Computed values

With rSCAN, we obtain for ordered Hf0.75Ti0.25O2 (space group #221) (remark: doubtful: it includes the strain energy of another functional's geometry) a formation energy from the elements of -3.7 eV/atom.
Calculations on CuSe2Y (space group #12) with r2SCAN yield a calculated bandgap energy of 1.4 eV.
With r2SCAN, we obtain for Nb2V9 (space group #12) (pressure: 9 GPa) a distance from Nb to its farthest first-shell neighbor of 2.641 Å and a volume strain ε_V of -4.347 %.
Calculations on In3NaP2Te2 (space group #115) with WC yield a calculated bandgap energy of 0.2 eV.